Computed values

When antipolar orthorhombic Pbca Hf₀.₅Zr₀.₅O₂ with cation fractions of 6.25% lanthanum and 3.12% tungsten (zero stress, one Zr₁₅Hf₁₄La₂WO₆₄ special quasirandom structure (SQS)) is calculated with r²SCAN+rVV10, the ECN of W is 6.5, the average bond length l_av of W is 1.979 Å, the ECN of O is 3.3 and the average bond length l_av of O is 2.138 Å.